According to r²SCAN, NaBC (space group P63/mmc) has a median optical transition energy of 3.575 eV.
According to r²SCAN, LiAuO2 (space group C2/m) has a median optical transition energy of 5.478 eV.
At the mBJ level, hexagonal Mg<sub>5</sub>CdO<sub>6</sub> (magnesium cadmium oxide) (space group P-6m2) (on the lattice of Mg5ZnO6) shows a median optical transition energy of 13.37 eV.
According to GGA-PBEsol, KSrSb (space group P4/nmm) (on the lattice of KCaSb) has a median optical transition energy of 3.327 eV.
According to GGA-PBEsol, cubic Rb₂NaAlCl₆ (space group Fm-3m) has a median optical transition energy of 9.656 eV.
At the r²SCAN level, cubic Cs<sub>2</sub>TiF<sub>6</sub> (cesium titanium fluoride) (space group Fm-3m) shows a median optical transition energy of 13.00 eV.
At the GGA-PBEsol level, rhombohedral NaAgGa<sub>2</sub>O<sub>4</sub> (sodium silver gallium oxide) (space group R-3m) (2 + 2 superlattice) shows a median optical transition energy of 5.314 eV.
According to WC, tetragonal KCaSb (potassium calcium antimonide) (space group P4/nmm) has a median optical transition energy of 3.235 eV.
At the r²SCAN level, tetragonal Ba<sub>2</sub>HfS<sub>4</sub> (barium hafnium sulfide) (space group I4/mmm) shows a median optical transition energy of 5.479 eV.
According to HSE06+BSE, trigonal Li<sub>2</sub>SrPbSb<sub>2</sub> (lithium strontium lead antimonide) (space group P-3m1) has a median optical transition energy of 2.043 eV.
According to r²SCAN, cubic YSeCl (space group F-43m) (on the lattice of LaSeCl) has a median optical transition energy of 5.489 eV.
At the mBJ level, YBiO2F2 (space group P-4m2) shows a median optical transition energy of 8.095 eV.
According to r²SCAN, tetragonal BiCaO<sub>2</sub>I (space group I4mm) (on the lattice of PbBiO2I) has a median optical transition energy of 6.394 eV.
At the mBJ level, cubic TiCs<sub>2</sub>TeO<sub>6</sub> (space group Fm-3m) shows a median optical transition energy of 5.636 eV.
At the HSE06+BSE level, tetragonal Sn<sub>2</sub>MgS<sub>2</sub>Se (space group I4/mmm) shows a median optical transition energy of 2.922 eV.
According to HSE06+BSE, tetragonal MgGe<sub>2</sub>S<sub>2</sub>Se (space group I4/mmm) has a median optical transition energy of 2.146 eV.